Calculated properties

r²SCAN run on orthorhombic SrCa2Rh (Cmcm, orthorhombic), strontium 3d core state, reference: strontium, in space group 225 finished: binding energy from the Fermi level = 133.18 eV, binding energy shift = -1.02 eV, initial state part of the shift = -1.06 eV, screening part of the shift = 0.04 eV
HSE06 run on tetragonal MnFeAl2 (P4/mmm, tetragonal), manganese 2p3/2 core state finished: binding energy from the Fermi level = 637.41 eV
r²SCAN run on tetragonal Ba5Ge3F (I4/mcm, tetragonal), germanium 3d core state, reference: germanium, in space group 227 finished: binding energy from the Fermi level = 27.65 eV, binding energy shift = -1.71 eV, initial state part of the shift = -1.31 eV, screening part of the shift = -0.40 eV
r²SCAN run on C49 TiSi2 (Cmcm), Si 2p core level, reference: silicon, in space group 227 finished: binding energy from the Fermi level = 99.22 eV, binding energy shift = 0.43 eV, initial state part of the shift = 0.79 eV, screening part of the shift = -0.36 eV
HSE06 run on alpha-ZrSi (Pnma, orthorhombic), zirconium 3d5/2 core state finished: binding energy from the Fermi level = 178.12 eV
r²SCAN run on Sc11Ge10 (I4/mmm), Sc 2p core level, reference: scandium, in space group 194 finished: binding energy from the Fermi level = 398.71 eV, binding energy shift = 0.41 eV, initial state part of the shift = 0.28 eV, screening part of the shift = 0.13 eV
r²SCAN run on orthorhombic TaW3 (Immm, orthorhombic), tantalum 4f core state, reference: tantalum, in space group 229 finished: binding energy from the Fermi level = 22.06 eV, binding energy shift = 0.46 eV, initial state part of the shift = 0.18 eV, screening part of the shift = 0.29 eV
r²SCAN run on rhombohedral Ca4IrO6 (R-3c, rhombohedral), iridium 4f core state, reference: iridium, in space group 225 finished: binding energy from the Fermi level = 60.71 eV, binding energy shift = -0.09 eV, initial state part of the shift = 0.18 eV, screening part of the shift = -0.27 eV
HSE06 run on cubic Y3Al (Pm-3m, cubic), aluminum 2p3/2 core state finished: binding energy from the Fermi level = 72.13 eV
r²SCAN run on tetragonal Pt8Al21 (I41/a, tetragonal), aluminum 2p core state, reference: aluminium, in space group 225 finished: binding energy from the Fermi level = 73.10 eV, binding energy shift = 0.40 eV, initial state part of the shift = 0.17 eV, screening part of the shift = 0.23 eV
r²SCAN run on cubic AlTi7N8 (Fm-3m, cubic), aluminum 2p core state, reference: aluminium, in space group 225 finished: binding energy from the Fermi level = 74.75 eV, binding energy shift = 2.05 eV, initial state part of the shift = 1.00 eV, screening part of the shift = 1.05 eV
r²SCAN run on tetragonal Ni2B (I4/mcm, tetragonal), nickel 2p core state, reference: NiAl, in space group 221 finished: binding energy from the Fermi level = 852.63 eV, binding energy shift = -0.17 eV, initial state part of the shift = 0.08 eV, screening part of the shift = -0.25 eV
r²SCAN run on hexagonal ZnWN2 (P63mc, hexagonal), tungsten 4f core state, reference: tungsten, in space group 229 finished: binding energy from the Fermi level = 32.97 eV, binding energy shift = 1.57 eV, initial state part of the shift = 1.27 eV, screening part of the shift = 0.30 eV
r²SCAN run on MnRh4Zn5 (C2/m), Mn 2p core level, reference: ferromagnetic MnP, in space group 62 finished: binding energy from the Fermi level = 638.80 eV, binding energy shift = 0.10 eV, initial state part of the shift = -0.75 eV, screening part of the shift = 0.85 eV
HSE06 run on trigonal Cu2Al3 (P-3m1, trigonal), copper 2p3/2 core state finished: binding energy from the Fermi level = 932.16 eV
r²SCAN run on V-phase Sc2AlSi2, aluminum 2p core state, reference: aluminium, in space group 225 finished: binding energy from the Fermi level = 72.94 eV, binding energy shift = 0.24 eV, initial state part of the shift = 0.07 eV, screening part of the shift = 0.17 eV